DFT results

SiO2 (amorphous, surface OH: 4.1 nm⁻²), band of the O-H stretch of hydrogen-bonded OH bonded to Si (the higher in wavenumber of 2 such; one mode per cell) at the reacting site before the step O-H* + SiH3(NiPr2) → O-SiH3* + HNiPr2, 1.5 nm² cell by GGA-PBEsol (remark: not checked against measurements; one small patch, and a learned potential made the glass; rough, from few k-points) => infrared intensity (per cell, summed over both in-plane directions) 430 km/mol
HN(CH3)2 adsorbed on Ni/Si-terminated NiSi(111) by rev-vdW-DF2 => shortest bond from adsorbate N to surface Si 1.98 Å, C-N bond length within the adsorbate 1.49 Å
ZrO2, tetragonal, S.G. P42/nmc, 37.5% of cation sites occupied by Ce, stress-free, one quasi-random Zr20Ce12O64 cell by r²SCAN => shortest edge of the pseudocubic cell 5.224 Å, middle edge of the pseudocubic cell 5.238 Å, longest edge of the pseudocubic cell 5.325 Å
gas-phase reaction BH2I → BHI + H by CCSD(T)//PBE0-D3(BJ) (remark: not checked against measurements) => reaction enthalpy at 298 K 431.7 kJ/mol
Si(100)-(2×1):H with one H per dimer atom, etch step (*Si)2(*SiH)SnH + HCl(g) → (*Si)2SnHCl + *SiH2 (HCl breaking the Sn-Si dimer bond; Sn in place of the reacting Si atom), 1.18 nm² cell by HSE06-D3(BJ)//r2SCAN+rVV10 (remark: r2SCAN+rVV10 missed its lab check on barriers) => activation barrier (from the adsorbed state) 1.30 eV, transition-state energy (relative to the separated reactants) 1.13 eV, reverse barrier 1.74 eV, overall barrier (largest rise from any state to a later one) 1.30 eV
Pt2Al3 in P-3m1 by r2SCAN + defect scattering theory (remark: not checked against measurements; this defect holds the excess only below a site fraction of about 4e-10 at 400 °C) => residual resistivity per at.% of excess Al (dilute limit, with interstitial Al as the compensating defect) 11.6 μΩ cm
amorphous InGaZnO4 (cooled at 270 K/ps), O atom (bonded to 1 In, 1 Ga and 2 Zn; 3.18 Å from the defect) at an O vacancy holding one H (charge +1; as H on metal; the missing O was bonded to 1 In and 3 Zn; nearest metals Zn at 1.9 Å, Zn at 2.3 Å, In at 2.6 Å, Zn at 2.9 Å and Ga at 3.2 Å) by r²SCAN (remark: such values missed their lab check; a learned potential made the glass; includes a lasting rearrangement of the glass) => quadrupole coupling C_Q of ¹⁷O 2.64 MHz, field-gradient asymmetry η 0.75
HfO2(-111) (monoclinic, hydroxylated, terminal OH 2.3/nm², bridging OH 2.3/nm²), band of the antisymmetric deformation of CH3 bonded to N (4 modes per cell) at the reacting site after the step O-H* + SiMe2(NMe2)2 → O-SiMe2(NMe2)* + HNMe2, 1.3 nm² cell by r2SCAN+rVV10 (remark: such values missed their lab check in r2SCAN+rVV10; the product may have lower forms) => harmonic wavenumber (intensity-weighted mean) 1492 cm-1, harmonic wavenumber with D in place of H 1074 cm-1
gaseous SiF(NMe2)2, name: bis(dimethylamido)fluorosilicon by binary-encounter-Bethe (BEB) theory on Hartree-Fock orbitals with an ωB97M-V threshold (remark: not checked against measurements) => peak total electron-impact ionization cross section 18.5 Å², electron energy at the peak of the ionization cross section 80 eV
the gas-phase reaction TaO(OMe)3 → TaO(OMe)2 + OMe by PBE0-D3(BJ) => Ta-O distance to the leaving ligand in the reactant 1.887 Å, total Wiberg-Mayer bond order to the leaving ligand 0.94, relaxed force constant of the bond that breaks 415 N/m, Bader charge on the leaving ligand in the reactant -0.60 e, electronic dissociation energy to unrelaxed fragments 494 kJ/mol
clean (111) surface of copper, surface Cu atom (bonded to H and 9 Cu, and to Si of the adsorbate; 0.1 Å above the adsorbate-free surface's top heavy atom) beside reacted SiHCl3 (split into Cl2HSi (on Cu) and Cl (on Cu)), coverage 1.14 per nm² by RPBE ΔSCF on r2SCAN+rVV10 geometries (remark: its lab check passed, but had no case like this; other products may be lower) => core-level Cu 2p3/2 binding energy (from the Fermi level, calibrated to one measured line) 933.11 eV, core-level Cu 2p3/2 binding-energy shift (relative to the substrate's own line) 0.30 eV
otherwise clean Si(001)-2×1, with one As atom as the first atom's partner in its dimer, reaction Cl* + H* → HCl(g) (recombinative desorption) at neighbouring atoms of two dimers in one row (Si-Cl and Si-H), 2.36 nm² cell by transition-state theory on HSE06-D3(BJ)//r2SCAN+rVV10 (remark: r2SCAN+rVV10 missed its lab check on barriers; the saddle may be that of another motion) => log10 of the rate constant of crossing the barrier in s⁻¹ (400 °C) -7.5, log10 of the rate constant of crossing the barrier in s⁻¹ (600 °C) -2.4, log10 of the rate constant of crossing the barrier in s⁻¹ (800 °C) 0.8, log10 of the rate constant of crossing the barrier in s⁻¹ (1000 °C) 3.1
monoclinic (P21/c) ZrO2 with C on 6.25% of the cation sites, stress-free, one quasi-random Zr30C2O64 cell by r2SCAN+rVV10 => mean Bader charge of C 2.39 e, mean Bader charge of Zr 2.68 e, mean Bader charge of O -1.33 e
tetragonal Al3 Nb1 in I4/mmm, (213) slab, outer planes as cut: Al/Al/Al/Nb at depths of 0.0/0.4/0.7/1.1 Å, axes: 3.8 × 3.8 × 8.6 Å by rev-vdW-DF2 (remark: not checked against measurements) => work function 4.40 eV
silicon dangling bond with two Si neighbors and one O neighbor, near the interface of a Hf0.5Zr0.5O2/SiO2 bilayer on Si(001), 0.5 Å into the Si from interface 4, the lower (001) face of Si against SiO2 by HSE (remark: one site in one model; this method failed its lab check) => transition level above valence band of Si (+1/0) 0.25 eV, transition level below conduction band of Si (+1/0) 0.88 eV, transition level above valence band of amorphous Hf0.5Zr0.5O2 (+1/0) 3.54 eV, transition level below conduction band of amorphous Hf0.5Zr0.5O2 (+1/0) 1.77 eV, transition level above valence band of amorphous SiO2 (+1/0) 4.02 eV, transition level below conduction band of amorphous SiO2 (+1/0) 3.45 eV
LaIrGe in I41md, r2SCAN structure by GGA-PBEsol => mean Fermi velocity 3.50 ×10⁵ m/s
WF6 adsorbed on bare α-Al2O3(0001), coverage 0.73 per nm², intact by r2SCAN+rVV10 (remark: partly dissociated, with a bond stretched by over 18%; at best metastable, as a reacted form is lower in r2SCAN+rVV10; a bond of the surface opens) => deformation energy of the surface 3.21 eV, deformation energy of the adsorbate 4.55 eV, interaction energy of the deformed adsorbate and surface -9.96 eV, nonlocal dispersion term of the adsorption energy -0.38 eV
zinc-blende ZnS in F-43m, Ge-on-Zn substitution, in its lowest form at each charge by r²SCAN (remark: not checked against measurements) => relaxation volume (charge +1, Fermi level at the valence band top) 10.8 Å³, relaxation volume (charge +1, Fermi level at the conduction band bottom) 20.2 Å³, slope of the formation energy with tensile biaxial strain in the (001) plane (charge +1, Fermi level at the valence band top) -43 meV/%, slope of the formation energy with tensile strain under uniaxial stress along [110] (charge +1, Fermi level at the valence band top) -22 meV/%
dissociative ionization of gas-phase TeH(CF3) by electron impact to give Te(CF3)⁺ + H + 2e⁻ by PBE0-D3(BJ)//ωB97X-D3(BJ) (remark: not checked against measurements) => thermochemical threshold energy at 0 K 11.86 eV
gas-phase bond cleavage in C2F3Cl⁻ yielding C2F3 + Cl⁻, parent molecule: chlorotrifluoroethylene by ωB97M-V//ωB97X-D3(BJ) (remark: not checked against measurements) => dissociation energy at 0 K 0.84 eV
In-Ga-Zn oxide (amorphous, 2:3:1 metal atomic ratio), O atom (bonded to 4 In; 2.88 Å from the defect) at an O vacancy holding one H (charge +1; as H on metal; the missing O was bonded to 2 In, 1 Ga and 1 Zn; nearest metals Ga at 1.8 Å, In at 2.1 Å, Zn at 2.5 Å, In at 2.5 Å and In at 3.6 Å) by HSE06 on r2SCAN geometries (remark: such values missed their lab check; a learned potential made the glass) => quadrupole coupling C_Q of ¹⁷O -2.46 MHz
second transition state in the aqueous cleavage of the Si-As bond of SiH2(OH)-AsH2 (a cluster model of arsenic-doped silicon) by F⁻, 3 further explicit waters, etchant at 1 mol/L, associative path; at this point: Si-As breaks by B3LYP-D4/C-PCM => Si-As distance (bond to the leaving group) 3.271 Å, magnitude of the imaginary frequency 72 cm-1
bare Ru(0001), reaction [C4H9S]* + CoCp(CO)2 → [C4H9S]Co(C5H5)(CO)* + CO (CoCp(CO)2 = dicarbonyl(cyclopentadienyl)cobalt) at a full inhibitor layer of butanethiol (bound by BuSH → C4H9S* + ½ H2; 5.7 per nm²), less one molecule per cell,, 1.57 nm² cell, gas at 10 Pa by transition-state theory on rev-vdW-DF2//r2SCAN+rVV10 (remark: not checked against measurements; from a constrained structure, not a true saddle; the top may be a constrained point on the way into the layer; with estimated vibrations) => log10 of the rate constant of the reaction from the adsorbed state in s⁻¹ (250 °C) -0.1
Cl-covered Si(001)-2×1, neutral Sb atom on Si's site, 2.36 nm² cell by RPBE//r2SCAN+rVV10 (remark: r2SCAN+rVV10 missed its lab check) => segregation energy from the ninth atomic layer to the sixth atomic layer (negative if favourable) 0.00 eV, segregation energy from the ninth atomic layer to the top atomic layer, with that site's Cl gone to the gas as ½ Cl2 (negative if favourable) 0.06 eV
third transition state in the aqueous cleavage of the Si-Si bond of SiH2(SiH3)-SiH3 (a cluster model of silicon) by F⁻, 3 further explicit waters, etchant at 1 mol/L, associative path; at this point: Si-O forms and H transfer by B3LYP-D4/C-PCM => Si-Si distance (bond to the leaving group) 4.328 Å, magnitude of the imaginary frequency 788 cm-1, Si-O distance (forming bond) 2.113 Å, angle between the forming bond and the bond to the leaving group 42 degrees
tetragonal (P42/nmc) HfO2 co-doped with Y on 3.12% and Gd on 3.12% of the cation sites, with compensating vacancies on 1.56% of the O sites, stress-free, one quasi-random Hf30YGdO63 cell by r2SCAN+rVV10 => effective coordination number of Y 7.6, mean bond length of Y 2.307 Å, effective coordination number of Hf 6.7, mean bond length of Hf 2.141 Å, effective coordination number of Gd 7.8, mean bond length of Gd 2.346 Å
the reaction CHCH2OH* → CCH2OH* + H* on Co(0001) by RPBE//rev-vdW-DF2 => activation barrier from the adsorbed reactant 0.18 eV
titanium impurity at the Σ5 (310)[001] symmetric tilt boundary in fcc rhodium, substituting for Rh, 1.09 solute atoms per nm² by r²SCAN => shortest Ti-Rh distance 2.59 Å, Bader charge of the Ti solute 1.56 e, expansion normal to the boundary, relative to the clean one 0.00 Å
amorphous In-Ga-Zn oxide (In:Ga:Zn = 1:3:6), H atom (neighbours Zn at 1.70 Å (which has 3 O), Zn at 1.71 Å (3 O); nearest O at 2.73 and 2.79 Å) at an O vacancy holding one H (charge 0; as H on metal; the missing O was bonded to 4 Zn; nearest metals Zn at 2.0 Å, Zn at 2.0 Å, Zn at 2.0 Å, Zn at 2.2 Å and Zn at 3.2 Å) by r²SCAN (remark: not checked against measurements; a learned potential made the glass; it may ionize in a larger cell; this form is never the stable one in HSE06) => isotropic ¹H hyperfine coupling 110 MHz, principal ¹H hyperfine value (smallest in size) 106 MHz, principal ¹H hyperfine value (middle in size) 108 MHz, principal ¹H hyperfine value (largest in size) 115 MHz
In-Ga-Zn oxide (amorphous, 2:1:1 metal atomic ratio), O atom (bonded to 1 In, 1 Ga and 1 Zn; to 2 In and 1 Zn without the defect; 2.48 Å from the defect) at an O vacancy holding one H (charge -1; as H on metal; the missing O was bonded to 1 In and 2 Ga; nearest metals Ga at 1.8 Å, In at 2.1 Å, Ga at 2.7 Å, In at 3.2 Å and Zn at 3.3 Å) by HSE06 on r2SCAN geometries (remark: such values missed their lab check; a learned potential made the glass; it may ionize in a larger cell; metals trap two of the electrons, and in HSE06 such forms are almost never as stable as charge +1; includes a lasting rearrangement of the glass) => quadrupole coupling C_Q of ¹⁷O -3.70 MHz
SiH-covered Si-terminated C54-TiSi2(111), 1.36 nm² cell by optB88-vdW//rev-vdW-DF2 (remark: not checked against measurements; lies above a mixture of thinner and denser layers in rev-vdW-DF2) => mean formation energy per adsorbate (4.4 per nm², against SiH4(g) and H2(g)) -0.22 eV
C15 ZrMo2 in Fd-3m by r2SCAN + spin-orbit coupling (remark: not checked against measurements) => ballistic conductance per area (across the (001) plane) 0.620 ×10¹⁵ S/m², ballistic conductance per area (across the (110) plane) 0.627 ×10¹⁵ S/m², ballistic conductance per area (across the (111) plane) 0.610 ×10¹⁵ S/m², ballistic conductance per area (mean over all planes) 0.624 ×10¹⁵ S/m²